Within DFT (r2SCAN), MgHgZn2S4 (space group Pm) is found to have a hole conductivity effective mass (directional harmonic mean) of 0.431 m₀ and a ΔH_mix relative to HgZnS2 (R3m) and MgZnS2 (R3m) of 0.005 meV/atom.
The (100) surface of MgHg4Te5 (space group I-4m2) (4.6 Å film) was studied in DFT-PBEsol, where its E_vac − E_CBM equals 3.82 eV.